{"formula": "NaSrSb", "sg": "P63/mmc, No. 194", "xc": "SCAN+rVV10", "calculated band gap Eg [eV]": 0.22}
{"formula": "CdIn4P4S", "sg": "R3m, No. 160", "case": "under biaxial strain of -1% in the (0001) plane", "xc": "HSE", "unit cell dimension a [Å]": 4.127, "c-axis length [Å]": 51.48, "D_calc [g cm⁻³]": 4.774, "⟨dNN⟩ [Å]": 2.522, "shortest bond length from In to its first coordination sphere [Å]": 2.499, "longest In bond length in the first coordination shell [Å]": 2.571}